Computed values

rev-vdW-DF2 gives the reaction HI* → H* + I* on Ru(0001) precovered with 2.9 tmm per nm² (1.02 nm² cell, tmm: trimethylenemethane) (remark: this method missed its lab check on clean surfaces' barriers) an activation barrier from the adsorbed reactant of 0.17 eV and a reverse activation barrier from the separately adsorbed products of 2.40 eV.